Calculated properties

Me3Ga adsorbed on adsorbate-free Ru(10-10), coverage 1.09 per nm², intact; vdW-DF2 (remark: the same calculation in r2SCAN+rVV10 missed its lab check; at best metastable, as a reacted form is lower in r2SCAN+rVV10); adsorbate binding energy E$_{b}$ (more negative = stronger binding): -0.43 eV
zinc-blende SiGe, W in an interstitial position (W$_{i}$), an ordered alloy, charge +1, spin 1/2, about C3v symmetry, nucleus: Si with 4 Ge at 2.40 to 2.41 Å, 6.04 Å from the atom with the most spin, mean of 3 alike; HSE (remark: sensitive to the k-mesh; the isotropic part lacks core polarization); ²⁹Si principal hyperfine coupling constant (smallest in magnitude): -5.00 MHz; middle principal silicon-29 HFC value by magnitude: -5.01 MHz; silicon-29 hyperfine interaction along the principal axis of strongest coupling: -8.13 MHz
HfO2 (Pca21), Si on Hf's site, net spin 1 μB at charge -1 and 0 μB at charge -2; r2SCAN + one-dimensional multiphonon theory with HSE06 coupling (remark: such values missed their lab check badly, and real capture can be far faster); σ$_{n}$ (direct multiphonon, 300 K, q = -1): 1.6e-17 cm²
amorphous In$_{3}$GaZn$_{2}$O$_{8}$ capped with amorphous HfO$_{2}$, Ga atom (bonded to 3 O at 1.83 to 1.88 Å and 1 N at 1.87 Å; bonded to the added N; 1.0 Å into the amorphous In3GaZn2O8 from the interface) at N on O's site with added H (charge 0; 0.9 Å into the amorphous In3GaZn2O8 from the interface) in a stack; PBEsol ΔSCF on HSE06 geometries (remark: atoms' shifts narrowly missed their lab check; one small model of the interface); Ga 2p binding energy shift relative to the average inside the defect-free amorphous In$_{3}$GaZn$_{2}$O$_{8}$: -0.10 eV; initial-state term of the Ga 2p XPS chemical shift, measured from the mean peak position within the amorphous In$_{3}$GaZn$_{2}$O$_{8}$ layer of the model without the defect: 0.06 eV; Ga 2p binding energy shift arising from final-state effects, relative to the average line inside the amorphous In$_{3}$GaZn$_{2}$O$_{8}$ in the absence of the defect: -0.16 eV